amorphous Mo44B26Zn18Al12 by DFT (r2SCAN) (remark: a learned potential made the glass) -> density 7.67 g/cm³